First-principles data

Compound; Space group; Case; Method; Remark; Result
monoclinic gallia; -; interstitial Cu (Cu_i), q = +1, without scattering by free carriers, defect density 1e20 cm^-3, b < c < a setting; HSE06 (partly with r2SCAN force constants) + T-matrix and Boltzmann transport; "the same calculation in r2SCAN missed its lab check on dopants that give free carriers; the defect's scattering is probably a little low"; "lattice thermal conductivity at 300 K (along a) 10.6 W/(m K); lattice thermal conductivity at 300 K (along b) 16.5 W/(m K); lattice thermal conductivity at 300 K (perpendicular to a and b) 14.2 W/(m K)"
Ir; Fm-3m; free-standing 0.44 nm diameter [111] nanowire, 7 atoms per repeat; PBEsol on rescaled r2SCAN geometries; another spin state competes; density of states at the Fermi level (broadened, with the Fermi level inside its gap) 0.908 states/(eV atom)
the first transition state in the aqueous cleavage of the Si-N bond of Si(NH2)2(OH)-NHSiH3 (a cluster model of silicon nitride) by water (helped by NH3); -; "3 further explicit waters, etchant at 1 mol/L, associative path; at this point: Si-O forms and H transfer"; B3LYP-D4/C-PCM; -; "Si-N distance (bond to the leaving group) 1.741 Å; magnitude of the imaginary frequency 394 cm-1; Si-O distance (forming bond) 2.043 Å; angle between the forming bond and the bond to the leaving group 84 degrees"
zinc-blende Si0.5Ge0.5; F-43m; vacant Si site (VSi), an ordered alloy, charge -3, spin 1/2, about C2v symmetry, nucleus: Si with 4 Ge at 2.40 to 2.44 Å, 4.47 Å from the atom with the most spin, mean of 4 alike; r2SCAN on HSE06 geometries; "rough, as it's sensitive to the k-mesh; the isotropic part lacks core polarization"; "isotropic ²⁹Si hyperfine coupling a -9.88 MHz; axial ²⁹Si hyperfine coupling b (A∥ = a + 2b) -1.68 MHz"